Compound, Symmetry, System, measured, Method, Formation enthalpy [eV atom⁻¹]
BaIrAgH6, F-43m, -, -, r2SCAN, -0.37
ZnTiNb2O8, C2/c, -, -, r2SCAN, -2.81
Tl2Cu2Hf3Se8, C2/m, -, -, r2SCAN, -1.12
Ag2SiP2, I-42d, -, -, HSE06, 0.08
RbSnIO6, P6322, -, -, HSE06, -1.01
Ba3Pt7B2, R-3m, -, -, r2SCAN, -0.76
VAgAl, P4/nmm, -, -, PBEsol, -0.17
Y2Ni2Ga, Immm, -, -, r2SCAN, -0.55
Ca3V2O8, C2/m, -, Ca3V2O8 (R3c): formation enthalpy -3777.9 kJ/mol (298 K), r2SCAN+U, -3.01
Hf20V20C29O, C2/m, spin polarization neglected, -, r2SCAN, -0.89
Hf3AlB8, P6/mmm, -, -, r2SCAN, -0.76
Fe4Al3Si, C2/m, -, -, r2SCAN, -0.21
LuThNi10, Pmmm, -, -, r2SCAN, -0.33
Ba2PBr, R-3m, -, -, r2SCAN, -1.85
Nb2BeSi, Amm2, -, -, r2SCAN, -0.62
ordered Ag2Mg0.875Cd0.125O4, I-4, -, -, HSE06, -0.51
RaSr(O2)2, C2/m, -, -, r2SCAN+rVV10, -2.04
LiEu3O4, Pnma, -, -, r2SCAN, -2.95
Ti3Co2, P4/mmm, spin polarization neglected, -, r2SCAN, -0.20
chalcopyrite CuInSe2, I-42d, -, formation enthalpy -200 kJ/mol, r2SCAN, -0.56
PrCuAsO, P4/nmm, -, -, HSE06, -1.73
AuSb4Te7, P-3m1, -, -, r2SCAN+rVV10, -0.10
Mn2Ni, Immm, -, -, r2SCAN+rVV10, -0.20
Na2SrMnV2O8, P21/c, -, -, r2SCAN+U, -2.57
rock-salt YS, Fm-3m, -, -, r2SCAN+rVV10, -2.30
O1-NiO2, P-3m1, -, -, r2SCAN+U, -0.69
CaLa2B2N4, Immm, -, -, r2SCAN+rVV10, -1.44
CuMg2InS4, Pmn21, -, -, HSE06, -1.10
Ca2NF, I41/amd, -, -, HSE06, -2.07
ordered Ga1.9375Al0.0625O3, R3, -, -, B3LYP, -1.99
Tm2Si9B36C, Cm, -, -, r2SCAN, -0.23
CaZnSi2P4, I-4, -, -, r2SCAN, -0.46